Calculations on a surface Ge atom (bonded to 4 Ge, and to Hf of the adsorbate; 1.7 Å below the adsorbate-free surface's top heavy atom) beside the adsorbed product of the step Hf(NMe2)4 → Hf(NMe2)3* + NMe2* on adsorbate-free Ge(100) with buckled Ge-Ge dimers in a p(2×2) arrangement (adsorption density 0.78 nm⁻²) with r2SCAN on r2SCAN+rVV10 geometries (remark: the product may have lower forms) yield a Bader effective charge of germanium in the ground state of -0.22 e and a q_Bader(Ge) with the core hole (hole charge included) of -0.53 e.